## half-Heusler PtMgSb (space group F-43m, #216), wavelength: 633, thickness: 10
PBEsol, for the best-conducting or the mean polarisation results
remark: above a zero of ε1 at 2.01 eV that is too damped to count
energy ħω_pl of the lowest plasma resonance (highest-conductivity or mean polarisation): 14.83 eV

## yttrium magnesium oxide (YMgO) (space group Cmce, #64)
r²SCAN, for the best-conducting or the mean polarisation results
remark: above a zero of ε1 at 0.33 eV that is too damped to count
energy ħω_pl of the lowest plasma resonance (highest-conductivity or mean polarisation): 4.18 eV